Computed values

formula & space group & theory & remark & harmonic mean of the directional hole effective masses [mₑ] \\
\hline
MgCd$_{2}$ZnO$_{4}$ & P3m1, no. 156 & PBEsol & - & 0.276 \\
Sn2GeSi7 & Cm & PBEsol & doubtful: the gap is so narrow that the bands may be inverted & 0.149 \\